Calculations on the reaction SiH3Cl* → SiH2Cl* + H* on Si-terminated CoSi2(111) precovered with 1.8 PF3 per nm² (1.12 nm² cell) with r2SCAN+rVV10//rev-vdW-DF2 (remark: the same calculation in rev-vdW-DF2 missed its lab check on clean surfaces' barriers; any barrier to entering the layer is left out; the saddle is mainly another motion than the bond's breaking; DFT didn't follow the whole path) yield a saddle-point energy with respect to the gaseous reactant of 0.11 eV.
With RPBE ΔSCF on r2SCAN+rVV10 geometries, we obtain for an N atom (bonded to O and Co, and to Ir of the surface) of intact adsorbed Co(CO)3(NO) on Ir(111)-(2×2) with 0.25 ML of O in fcc sites (adsorbed at an areal density of 0.98/nm²) (remark: not checked against measurements; partly dissociated, with a bond stretched by over 18%; at best metastable, as a reacted form is lower) a N 1s BE shift (adsorbate-free surface WF added, ref. N bound to O and Co in Co(CO)$_{3}$(NO) gas) of -2.97 eV.
Calculations on an O atom (bonded to 2 Ga and 2 Zn at 1.89 to 2.25 Å) in amorphous gallium zinc oxide with an atomic Ga:Zn ratio of 2:1 (sample 6, generated by quenching, no defect introduced) with HSE06 on r2SCAN geometries (remark: such values missed their lab check; a learned potential made the glass) yield a NQCC C_Q for ¹⁷O of 2.86 MHz.
With ωB97M-V/C-PCM//B3LYP-D4, we obtain for the aqueous cleavage of the Si-O bond of Si(OSiH3)2(O⁻)-OSiH3 (a cluster model of SiO2 in an alkali) by acid hydrolysis with H3O⁺ (3 additional explicit H₂O, etchant at 1 mol L⁻¹, associative reaction path) (remark: this method missed its lab check) a ΔG‡ at 25 °C (maximum rise in G from the reactants or any prior minimum) of 70.1 kJ mol⁻¹ and a decadic logarithm of the Eyring–Polanyi rate per bond in s⁻¹ at 25 °C with etchant at 1 mol dm⁻³ of 0.5.
Calculations on C on N's site next to Ge on Al's site in wurtzite AlN [P63mc] (charge +1, spin 1/2, about Cs symmetry, nucleus: N with 4 Al at 1.86 to 1.91 Å, 3.15 Å from the atom with the most spin, mean of 2 alike) with HSE06 hybrid DFT (remark: the sign means little, as η is near 1) yield a ¹⁴N nuclear quadrupole coupling constant of 0.16 MHz and an asymmetry parameter of the electric-field-gradient (EFG) tensor of 0.99.
With ωB97M-V/SMD//B3LYP-D4, we obtain for the second transition state for Si–O bond cleavage in SiF$_{3}$-OSiF$_{3}$ (SiO$_{2}$ cluster model) by H$_{3}$PO$_{4}$ in aqueous solution (3 further explicit waters, etchant at 1 mol/L, associative path; at this point: Si-O forms) a WBI of the Si–O bond to the leaving group of 0.56, an IAO partial charge of the central Si of 2.02 e, an IAO charge on the leaving O of -1.03 e and a Wiberg bond index (WBI) for the incipient Si–O bond of 0.05.
Calculations on a C atom (bonded to 2 H, N and C; one of 2 alike) of intact adsorbed HNEt2 on hydroxyl-covered monoclinic HfO$_{2}$($\bar{1}$11) with OH densities of 2.3 nm⁻² (terminal) and 2.3 nm⁻² (bridging) (adsorbed at an areal density of 0.76/nm²) with r2SCAN on r2SCAN+rVV10 geometries yield a Q$_{Bader}$ of C (ground state) of 0.36 e, an atoms-in-molecules (AIM) charge on C with the core vacancy present and its charge counted of -0.77 e and an increase in the adsorbate's Bader electron population with the core hole (an overestimate of the charge transfer) of 0.13.
With r2SCAN meta-GGA, we obtain for interfacial Hf in the Cu(111)/Al$_{2}$O$_{3}$(0001) coincidence interface (alpha polymorph of Al$_{2}$O$_{3}$, Al-terminated) (solute occupying the most compressed Cu site, one per 0.72 nm², surface cells matched 13:4, rotated by 13.9°, Al$_{2}$O$_{3}$ strained -4.2% and -4.2%) (remark: not checked against measurements; an idealized interface, with no sites tried inside the Al2O3; the cell's two interfaces act on each other across the thin layer) a ΔE$_{seg}$ (bulk Cu substitutional reference, negative = exothermic segregation) of -2.04 eV.
Calculations on the reaction AlH(Cp)* → AlH* + (Cp)* on Al-terminated NiAl(100) with harmonic transition-state theory on RPBE//rev-vdW-DF2 (remark: an adsorbate's ring lies on the surface, and has nearly left its metal; the barrier may be far too high, as the path may not begin at the reactant's lowest pose; no saddle, as the path falls straight to the products) yield a log10 k$_{fwd}$ (s⁻¹) at 200 °C of 8.5, a log10 k$_{fwd}$ (s⁻¹) at 300 °C of 9.5 and a log10 k$_{fwd}$ (s⁻¹) at 400 °C of 10.2.
Calculations on an In atom (bonded to 6 O; 2.76 Å from the defect) at interstitial H (charge +1; as a hydroxyl; nearest metals In at 2.7 Å, In at 2.8 Å, Zn at 2.8 Å, In at 2.9 Å and In at 3.1 Å) in amorphous indium zinc oxide with an atomic In:Zn ratio of 2:1 with r2SCAN meta-GGA (remark: not checked against measurements; a learned potential made the glass; without the cell's charged background, about 0.2 eV higher per unit of positive charge; with the core hole its sign may differ) yield an In 1s binding energy shift in the initial-state approximation, relative to the In mean in the pristine film of -0.28 eV and an initial-state chemical shift of the In 1s XPS binding energy from the same atom's defect-free value of 0.13 eV.
Calculations on MoO$_{2}$Cl$_{2}$ adsorbed on bare Ge(111), with adatoms and rest atoms (2×2) (not dissociated, surface concentration 0.60E14 cm-2) with r2SCAN+rVV10 (remark: this method missed its lab check; partly dissociated, with a bond stretched by over 18%; a bond of the surface opens) yield a binding energy to the surface (negative if bound) of -1.52 eV.
Calculations on the Tc$_\text{Mg}$ defect in B1 MgO (total magnetic moment 2 μB for q = +1 and 1 μB for q = 0) with DD-r2SCAN (remark: such values missed their lab check) yield a Franck–Condon energy E$_{FC}$ in final charge state +1, from the ground-state geometry of initial charge state 0 of 1.28 eV, a Huang-Rhys parameter for charge state +1, from the relaxed geometry of charge state 0 of 16, an effective vibrational quantum ħΩ at charge +1 along the generalized coordinate Q between charge states +1 and 0 of 79 meV, a Franck–Condon energy E$_{FC}$ in final charge state 0, from the ground-state geometry of initial charge state +1 of 1.28 eV, a Huang-Rhys parameter for charge state 0, from the relaxed geometry of charge state +1 of 16 and an effective vibrational quantum ħΩ at charge 0 along the generalized coordinate Q between charge states +1 and 0 of 78 meV.
Calculations on N on O's site in HfZrO4 [Pc] (on the O site with 2 Hf + 1 Zr neighbours at a mean 2.11 Å, net spin 1 μB at charge 0 and 0 μB at charge -1, in a metastable form at charge -1) with HSE06 hybrid DFT (remark: one charge is never the lowest (negative U)) yield an offset ΔQ of the potential energy curve minima for charge states 0 and -1 of 2.80 amu^½ Å and a maximum ionic displacement between the 0 and -1 charge states of 0.13 Å.
With DD-r2SCAN, we obtain for the (Y$_\text{Al}$ + v$_\text{O}$) complex in alpha-Al$_{2}$O$_{3}$ [R$\bar{3}$c] (total magnetic moment 1 μB for q = +3 and 0 μB for q = +2) (remark: such values missed their lab check) a Franck–Condon energy E$_{FC}$ in final charge state +3, from the ground-state geometry of initial charge state +2 of 1.60 eV, a Huang-Rhys parameter for charge state +3, from the relaxed geometry of charge state +2 of 25, an effective vibrational quantum ħΩ at charge +3 along the generalized coordinate Q between charge states +3 and +2 of 57 meV, a Franck–Condon energy E$_{FC}$ in final charge state +2, from the ground-state geometry of initial charge state +3 of 1.74 eV, a Huang-Rhys parameter for charge state +2, from the relaxed geometry of charge state +3 of 25 and an effective vibrational quantum ħΩ at charge +2 along the generalized coordinate Q between charge states +3 and +2 of 63 meV.
With r2SCAN meta-GGA, we obtain for a Zn atom (bonded to 4 O; 3.96 Å from the defect) at an O vacancy (charge 0; the missing O was bonded to 3 In and 1 Zn; nearest metals In at 1.8 Å, In at 2.0 Å, Zn at 2.5 Å, In at 2.7 Å and In at 3.5 Å) in amorphous In-Zn oxide (In:Zn = 1:3) (remark: not checked against measurements; a learned potential made the glass; it may ionize in a larger cell; with the core hole its sign may differ) a Zn 1s binding energy shift in the initial-state approximation, relative to the Zn mean in the pristine film of -0.08 eV and an initial-state chemical shift of the Zn 1s XPS binding energy from the same atom's defect-free value of 0.06 eV.
With harmonic transition-state theory on optB88-vdW//rev-vdW-DF2, we obtain for H$_{2}$O* scission to OH* + H* on Si-terminated PtSi (011) (axis convention b < a < c) precovered by 15.8 Si nm⁻² (periodic surface cell of 1.58 square nanometres) (remark: the same calculation in rev-vdW-DF2 missed its lab check on clean surfaces' barriers; the surface itself rearranges; the search may have missed a lower arrangement of the layer) a log10 k$_{fwd}$ (s⁻¹) at 200 °C of 12.3, a log10 k$_{fwd}$ (s⁻¹) at 300 °C of 12.3, a log10 k$_{fwd}$ (s⁻¹) at 400 °C of 12.3 and a log10 of the fraction of gas-phase collisions with the surface that lead to reaction at 300 °C of -1.1.
Calculations on the reaction Ge-O + HBr → Ge-Br + H-O of one molecule with one Ge-O bond in a-GeO$_{2}$ (for one 1.75 Å Ge–O bond chosen for its low-energy transition state, attacked Ge coordinated by 4 O, leaving O by 2 Ge, Ge–O–Ge angle 127°) with transition-state theory on r2SCAN+rVV10 (remark: not checked against measurements; a learned potential made the glass; may be several orders of magnitude too high; the highest of 2 saddles; no tunnelling or back reaction) yield a base-10 logarithm of the unimolecular rate constant in s⁻¹ for reaction of the pre-reactive complex at 25 °C of 4.6 and a log10 of the reaction rate per bond in s⁻¹ at 25 °C, in equilibrium with the gas at 1 bar of 4.6.
With r2SCAN with half a core hole, we obtain for an O atom (neighbours Ga at 1.85 Å (which has 4 O), Ga at 1.93 Å (5 O), Ga at 1.96 Å (5 O)) in amorphous indium gallium oxide with an atomic In:Ga ratio of 1:5 (melt-quench model no. 1, without defects, 1 eV smearing, energy calibration from the experimental ZnO peak position) (remark: not checked against measurements; a learned potential made the glass) an O K-edge absorption cross section at the 1st of 3 peaks of 1.17 Mb, a X-ray absorption cross-section σ at the 2nd of 3 O K-edge peaks of 0.87 Mb and an O K-edge absorption cross section at the 3rd of 3 peaks of 0.68 Mb.
Calculations on the aqueous-phase reaction of HF$_{2}$⁻ with Si(SiH$_{3}$)F$_{2}$-SiH$_{3}$ (Si cluster model) that breaks the Si-Si bond (6 additional explicit H₂O, etchant at 1 mol L⁻¹, associative reaction path) with LC-ωPBE-D3(BJ)/SMD//B3LYP-D4 (remark: this method missed its lab check) yield a free energy of the product complex with respect to the isolated reactants at 25 °C of -117.8 kJ mol⁻¹.
Calculations on the B$_\text{Ga}$ defect in α-Ga$_{2}$O$_{3}$ (RTA at 300 K, 1×10²⁰ cm⁻³ defects in the +4 charge state, B displaced from the lattice site on relaxation, without phonon–carrier scattering) with HSE06 (partly with r2SCAN force constants) + T-matrix and Boltzmann transport (remark: the same calculation in r2SCAN missed its lab check on dopants that give free carriers; the defect's scattering is probably a little low; rough, as an atom is too loosely held to be harmonic) yield a frequency below which phonons carry 50% of the heat of 3.2 THz and a cutoff phonon mean free path for 50% accumulation of κ$_{lat}$ of 15 nm.
With ωB97M-V/SMD//B3LYP-D4, we obtain for aqueous-phase Si–O bond breaking by H$_{3}$PO$_{4}$ in the Si(OH)$_{3}$-OCH$_{3}$ cluster modelling deposited SiO$_{2}$ (3 additional explicit H₂O, etchant at 1 mol L⁻¹, associative reaction path) (remark: this method missed its lab check) a ΔG‡ at 25 °C (maximum rise in G from the reactants or any prior minimum) of 66.8 kJ mol⁻¹, a decadic logarithm of the Eyring–Polanyi rate per bond in s⁻¹ at 25 °C with etchant at 1 mol dm⁻³ of 1.1 and a common logarithm of the per-bond second-order rate constant k$_{2}$ in L mol⁻¹ s⁻¹ (Eyring theory, 25 °C, infinite dilution) of 1.1.
Calculations on a Ge dangling bond (backed by two Ge and one O) with Al in place of the Ge near the interface of GeO2 on Ge(001) (0.8 Å into the Ge from interface 1) with TASK (remark: one site in one model; shallow levels aren't counted; the defect moves or rebonds away from this site) yield a most stable charge state over the full Ge bandgap of -2 e.
With r2SCAN+rVV10, we obtain for an isolated tantalum adatom on the (100) surface of copper subjected to 1.5% tensile biaxial strain (remark: functionals disagree on its spin) a nearest Cu neighbor distance in the transition-state geometry of the most favorable hop of 2.32 Å, a h$_{TS}$ of the easiest hop (zero at the clean surface's outermost atom) of 1.53 Å, a q$_{Bader}$ at the saddle point of the easiest hop of 0.69 e and a size of the adatom's Hirshfeld spin moment at the activated state of the easiest hop of 1.63 μ_B.
Calculations on an O vacancy near the o-Hf$_{0.5}$Zr$_{0.5}$O$_{2}$(100)/a-Al$_{2}$O$_{3}$ interface (site in the amorphous Al$_{2}$O$_{3}$ film, 5.1 Å off interface 2, CN = 3 (Al)) with TASK (remark: one site in one model; shallow levels aren't counted; a lower structure may be missing) yield a preferred charge state with E$_{F}$ at the top of the valence band of orthorhombic Hf$_{0.5}$Zr$_{0.5}$O$_{2}$ of 2 e and a stable charge q for E$_{F}$ at the CBM of orthorhombic Hf$_{0.5}$Zr$_{0.5}$O$_{2}$ of 0.00 e.